Calculated properties

Crystal  System  Method  Calculated smallest direct gap [eV]
wolframite-type GaTaO4  uniaxial strain ε = +0.5% along [100]  TASK  4.958